Computed values

[r2SCAN+rVV10] KSbTe2 (R-3m), (10-14) surface: specific surface energy = 0.27 J m-2
[r²SCAN] Mg3Ta6O11 (magnesium tantalum oxide) (P-3m1), (0001) facet (remark: may be polar): specific surface energy = 1.59 J m-2